| Crystal | Symmetry | Case | Functional | (0001) out-of-plane strain [%] |
|---|---|---|---|---|
| Al₅Ni₄Co | P3m1 | -2.4% (0001) biaxial strain | PBEsol | 1.515 |
| Al₆AuCuLa₆Si₄ | P6̄2m | +1.5% (0001) biaxial strain | r²SCAN | -1.105 |